Task: estimate the PET-OMat-S (machine-learned potential) result for MgWRh₂ in P4/mmm.
Answer: Voigt–Reuss–Hill shear modulus 89.34 GPa, VRH-averaged elastic modulus E 227.2 GPa, elastic tensor component C11 312.6 GPa, elastic tensor component C12 91.80 GPa, elastic tensor component C13 119.4 GPa and elastic tensor component C33 216.9 GPa